rMS-RPBEl predicts that ordered BeSnP0.5As1.5 [C2, no. 5] has a theoretical minimum direct band gap of 1.135 eV. r²SCAN predicts that CsSnH2Br [Cm, no. 8] has a conduction-band effective mass of 0.61 m₀. r²SCAN predicts that ordered Ba0.5Sr0.5PtNi [Imm2, no. 44] has a cell volume per atom of 18.9 Å3/atom. revM06 predicts that Mg3BN3 [P63/mmc, no. 194] ((0001) biaxial strain, ε = -1%) has a theoretical minimum direct band gap of 4.426 eV. GGA-PBEsol gives CaIn2PbI6 [R3, no. 146] an average electronic part of the relative permittivity of 5.480 and a static refractive index n(0) averaged over directions of 2.341. HSE gives Ba2ScTaO6 [P4/mmm, no. 123] an a-axis lattice constant of 5.841 Å, a c of 4.097 Å, a volumetric mass density of 7.088 g/cc and a mean nearest-neighbour (NN) spacing of 2.181 Å. HISS gives Y2Ir2Ga [Immm, no. 71] a Debye temperature from elastic constants of 260.6 K. GGA-PBEsol predicts that Cd3Mg3S2Se4 [P3m1, no. 156] (remark: doubtful) has an average electronic part of the relative permittivity of 5.690 and a static refractive index n(0) averaged over directions of 2.385. GGA-PBEsol predicts that BaInAlTe4 [P4/nbm, no. 125] has a conduction-band effective mass of 0.22 m₀. GGA-PBEsol predicts that Au3Al2 [I4/mmm, no. 139] has a ΔHf of -0.35 eV per atom. rev-vdW-DF2 gives B32 LiAl ((110) biaxial strain, ε = +2.25%) a theoretical band-gap energy of 0.00 eV. Experiment gives unstrained LiAl (NaTl type, Fd-3m) a band gap of 0 eV (metallic, no gap). r²SCAN predicts that AgCd2GaTe4 [I-42m, no. 121] ((001) biaxial strain, ε = +1%) has a wavenumber of the lowest-lying optical phonon at the Brillouin zone centre (negative if imaginary) of 32.62 cm^-1. GGA-PBEsol gives Ti3ReNi2 [P4/mmm] (-1.5% uniaxial strain along [100]) a wavenumber of the lowest-lying optical phonon at the Brillouin zone centre (negative if imaginary) of 100.7 cm^-1. PET-OMat-S (machine-learned potential) gives Y2PdAg [P4/mmm, no. 123] ((110) biaxial strain, ε = +1%) (remark: without LO-TO splitting) a top zone-centre optical mode of 152 cm^-1. HSE gives Ru4Zn3NiP4 [P-43m, no. 215] (remark: without LO-TO splitting) a top zone-centre optical mode of 393 cm^-1. HSE gives TaCdAg [P4/nmm, no. 129] (remark: doubtful: it includes the strain energy of another functional's geometry) a ΔHf of 0.10 eV per atom. PET-MAD-S 1.6 (machine-learned potential) predicts that InCdF3 [Pm-3m, no. 221] (remark: without LO-TO splitting) has a top zone-centre optical mode of 433 cm^-1. r²SCAN predicts that CuBC4N4 [P-43m, no. 215] (uniaxial strain ∥ [001]: -4.5%, transverse dimensions constant) has an ε(0) of 3.4. rVV10 predicts that PtS2Cl2 [C2/m] (+1.6% uniaxial strain along [010]) has a cell volume per atom of 21.4 Å3/atom. GGA-PBEsol gives Ba2TiZrO6 [Amm2] a wavenumber of the lowest-lying optical phonon at the Brillouin zone centre (negative if imaginary) of 87.26 cm^-1. LDA predicts that TaNb2Mo5 [I4/mmm, no. 139] (cell parameters taken from TaW2Mo5) has a D(E) averaged from about 0.2 eV below to about 0.2 eV above EF of 0.505 states/eV per atom. r²SCAN gives Cs2SF4Cl2 [I4/m, no. 87] (cell parameters taken from Cs2SeF4Cl2) a mean nearest-neighbour (NN) spacing of 2.229 Å and a S-site bond length averaged over the 4 nearest neighbours of 1.825 Å. r2SCAN+SOC gives Mg2Rh2P [P4/mbm, no. 127] a theoretical band-gap energy of 0.00 eV. GW (G₀W₀@HSE06) gives Ca5MgSSe5 [Cm] a theoretical band-gap energy of 4.06 eV. r²SCAN gives WMoSSe3 [Pmn21] (remark: doubtful) a conduction-band effective mass of 0.57 m₀. LDA predicts that RbKNaP [F-43m, no. 216] has a cell volume per atom of 25.9 Å3/atom. r²SCAN gives Sc2HfInC [P4/mmm, no. 123] an a-axis lattice constant of 4.523 Å, a c of 4.512 Å, a volumetric mass density of 7.111 g/cc, a mean nearest-neighbour (NN) spacing of 2.446 Å and a mean separation ⟨d⟩ between indium and its 12 closest neighbors of 3.196 Å. PET-OMat-S (machine-learned potential) gives La2CuGeAl6 [P4mm, no. 99] a ΔHf of -0.45 eV per atom. PET-OMat-S (machine-learned potential) predicts that HfTiSi2S8 [I-4m2] has a cell volume per atom of 20.5 Å3/atom. PET-MAD-S 1.6 (machine-learned potential) predicts that K2PbBiSb [Ima2, no. 46] has a cell volume per atom of 43.7 Å3/atom. MACE-MPA-0 (machine-learned potential) predicts that Ta2NbWAg2 [Cmmm, no. 65] has a cell volume per atom of 18.0 Å3/atom. HSE predicts that MoPtO4 [I41md, no. 109] (remark: without LO-TO splitting) has a top zone-centre optical mode of 778 cm^-1.